Calculated properties

With DFT (r2SCAN), we obtain for tetragonal LaPd2Au4 in I4/mmm, tetragonal a 300 K lattice-scattering resistivity in the basal plane of 11.12 micro-ohm cm, a phonon-limited resistivity along the c axis at 300 K of 32.83 micro-ohm cm, an electron-phonon coupling parameter of 0.239 and a conduction-electron mean free path at 300 K of 13.28 nm.
With DFT (r2SCAN), we obtain for tetragonal Hf4CN2 in I4/mmm, tetragonal a 300 K lattice-scattering resistivity in the basal plane of 40.42 micro-ohm cm, a phonon-limited resistivity along the c axis at 300 K of 34.23 micro-ohm cm, an electron-phonon coupling parameter of 0.759 and a conduction-electron mean free path at 300 K of 3.449 nm.
With DFT-PBEsol, we obtain for hexagonal GaAg3 in P-6m2, hexagonal a 300 K lattice-scattering resistivity in the basal plane of 5.897 micro-ohm cm, a phonon-limited resistivity along the c axis at 300 K of 4.569 micro-ohm cm, an electron-phonon coupling parameter of 0.275 and a conduction-electron mean free path at 300 K of 23.43 nm.
Calculations on trigonal BaLuPd2P2 in P-3m1, trigonal (at the lattice parameters of BaLaPd2P2) with DFT-PBEsol yield a 300 K lattice-scattering resistivity in the basal plane of 16.60 micro-ohm cm, a phonon-limited resistivity along the c axis at 300 K of 1583 micro-ohm cm, an electron-phonon coupling parameter of 0.306 and a conduction-electron mean free path at 300 K of 11.15 nm.
Calculations on hexagonal Ti2SiC in P6_3/mmc, hexagonal with DFT-PBEsol yield a 300 K lattice-scattering resistivity in the basal plane of 13.50 micro-ohm cm, a phonon-limited resistivity along the c axis at 300 K of 14.64 micro-ohm cm, an electron-phonon coupling parameter of 0.297 and a conduction-electron mean free path at 300 K of 10.01 nm.
With DFT (r2SCAN), we obtain for CaPt3Ga4 in P4/mmm (on the lattice of SrPt3Ga4) a 300 K lattice-scattering resistivity in the basal plane of 16.42 micro-ohm cm, a phonon-limited resistivity along the c axis at 300 K of 30.95 micro-ohm cm, an electron-phonon coupling parameter of 0.570 and a conduction-electron mean free path at 300 K of 6.669 nm.
Calculations on TiPtNiZn in I-4m2 with DFT-PBEsol (remark: doubtful) yield a 300 K lattice-scattering resistivity in the basal plane of 47.84 micro-ohm cm, a phonon-limited resistivity along the c axis at 300 K of 59.88 micro-ohm cm, an electron-phonon coupling parameter of 0.113 and a conduction-electron mean free path at 300 K of 13.40 nm.
With DFT (r2SCAN), we obtain for hexagonal Zr4GeC2P in P-6m2, hexagonal a 300 K lattice-scattering resistivity in the basal plane of 25.36 micro-ohm cm, a phonon-limited resistivity along the c axis at 300 K of 134.5 micro-ohm cm, an electron-phonon coupling parameter of 0.329 and a conduction-electron mean free path at 300 K of 6.514 nm.
With DFT-PBEsol, we obtain for hexagonal SrGa2 in P6/mmm, hexagonal a 300 K lattice-scattering resistivity in the basal plane of 25.63 micro-ohm cm, a phonon-limited resistivity along the c axis at 300 K of 57.93 micro-ohm cm, an electron-phonon coupling parameter of 0.389 and a conduction-electron mean free path at 300 K of 6.781 nm.
Calculations on tetragonal V2WRh in P4/mmm, tetragonal (at the lattice parameters of Ti2WRh) with DFT-PBEsol yield a 300 K lattice-scattering resistivity in the basal plane of 67.32 micro-ohm cm, a phonon-limited resistivity along the c axis at 300 K of 100.5 micro-ohm cm, an electron-phonon coupling parameter of 1.137 and a conduction-electron mean free path at 300 K of 1.637 nm.
Calculations on BaZn2Ge2 in I4/mmm with DFT (r2SCAN) yield a 300 K lattice-scattering resistivity in the basal plane of 34.53 micro-ohm cm, a phonon-limited resistivity along the c axis at 300 K of 58.57 micro-ohm cm, an electron-phonon coupling parameter of 0.364 and a conduction-electron mean free path at 300 K of 9.455 nm.
With DFT-PBEsol, we obtain for tetragonal Ta2Co in I4/mcm, tetragonal a 300 K lattice-scattering resistivity in the basal plane of 38.42 micro-ohm cm, a phonon-limited resistivity along the c axis at 300 K of 38.73 micro-ohm cm, an electron-phonon coupling parameter of 0.442 and a conduction-electron mean free path at 300 K of 3.488 nm.
Calculations on tetragonal ZrRu2Si2 in I4/mmm, tetragonal (at the lattice parameters of ZrNi2Si2) with DFT (r2SCAN) yield a 300 K lattice-scattering resistivity in the basal plane of 16.45 micro-ohm cm, a phonon-limited resistivity along the c axis at 300 K of 11.16 micro-ohm cm, an electron-phonon coupling parameter of 0.484 and a conduction-electron mean free path at 300 K of 6.050 nm.
With DFT (r2SCAN), we obtain for rhombohedral Nb3Mo3Al2 in R32, rhombohedral (at the lattice parameters of W3Mo3Al2) a 300 K lattice-scattering resistivity in the basal plane of 84.94 micro-ohm cm, a phonon-limited resistivity along the c axis at 300 K of 86.88 micro-ohm cm, an electron-phonon coupling parameter of 0.791 and a conduction-electron mean free path at 300 K of 1.714 nm.
Calculations on TaZrVN3 in P3 (on the lattice of TaNbVN3) with DFT (r2SCAN) yield a 300 K lattice-scattering resistivity in the basal plane of 46.49 micro-ohm cm, a phonon-limited resistivity along the c axis at 300 K of 63.46 micro-ohm cm, an electron-phonon coupling parameter of 0.463 and a conduction-electron mean free path at 300 K of 5.448 nm.
With DFT (r2SCAN), we obtain for trigonal ZrPd2P2 in P-3m1, trigonal a 300 K lattice-scattering resistivity in the basal plane of 25.53 micro-ohm cm, a phonon-limited resistivity along the c axis at 300 K of 21.53 micro-ohm cm, an electron-phonon coupling parameter of 0.639 and a conduction-electron mean free path at 300 K of 4.036 nm.
With DFT (r2SCAN), we obtain for ZnLaPtAu in R3m (on the lattice of MgLaPtAu) a 300 K lattice-scattering resistivity in the basal plane of 18.84 micro-ohm cm, a phonon-limited resistivity along the c axis at 300 K of 41.95 micro-ohm cm, an electron-phonon coupling parameter of 0.446 and a conduction-electron mean free path at 300 K of 6.938 nm.
Calculations on tetragonal Ba4ZnIn in P4/mmm, tetragonal with DFT (r2SCAN) yield a 300 K lattice-scattering resistivity in the basal plane of 39.83 micro-ohm cm, a phonon-limited resistivity along the c axis at 300 K of 93.27 micro-ohm cm, an electron-phonon coupling parameter of 0.325 and a conduction-electron mean free path at 300 K of 6.130 nm.
With DFT-PBEsol, we obtain for tetragonal RuNiIr in I4mm, tetragonal (at the lattice parameters of RuNiCu) a 300 K lattice-scattering resistivity in the basal plane of 7.367 micro-ohm cm, a phonon-limited resistivity along the c axis at 300 K of 10.20 micro-ohm cm, an electron-phonon coupling parameter of 0.378 and a conduction-electron mean free path at 300 K of 6.022 nm.
Calculations on D022 MoNi3 with DFT (r2SCAN) yield a 300 K lattice-scattering resistivity in the basal plane of 14.63 micro-ohm cm, a phonon-limited resistivity along the c axis at 300 K of 60.04 micro-ohm cm, an electron-phonon coupling parameter of 0.387 and a conduction-electron mean free path at 300 K of 5.142 nm.
Calculations on tetragonal TiTaW2Mo4 in P4/mmm, tetragonal with DFT (r2SCAN) yield a 300 K lattice-scattering resistivity in the basal plane of 5.102 micro-ohm cm, a phonon-limited resistivity along the c axis at 300 K of 5.078 micro-ohm cm, an electron-phonon coupling parameter of 0.241 and a conduction-electron mean free path at 300 K of 16.57 nm.
Calculations on tetragonal LaIr2Al2 in I4/mmm, tetragonal (at the lattice parameters of LaIr2Ga2) with DFT (r2SCAN) yield a 300 K lattice-scattering resistivity in the basal plane of 29.24 micro-ohm cm, a phonon-limited resistivity along the c axis at 300 K of 11.40 micro-ohm cm, an electron-phonon coupling parameter of 0.313 and a conduction-electron mean free path at 300 K of 8.043 nm.
With DFT-PBEsol, we obtain for hexagonal AuAg3 in P-6m2, hexagonal a 300 K lattice-scattering resistivity in the basal plane of 2.436 micro-ohm cm, a phonon-limited resistivity along the c axis at 300 K of 2.936 micro-ohm cm, an electron-phonon coupling parameter of 0.175 and a conduction-electron mean free path at 300 K of 35.31 nm.
Calculations on trigonal Ta4Nb5 in P-3m1, trigonal with DFT (r2SCAN) yield a 300 K lattice-scattering resistivity in the basal plane of 23.65 micro-ohm cm, a phonon-limited resistivity along the c axis at 300 K of 23.82 micro-ohm cm, an electron-phonon coupling parameter of 1.231 and a conduction-electron mean free path at 300 K of 2.373 nm.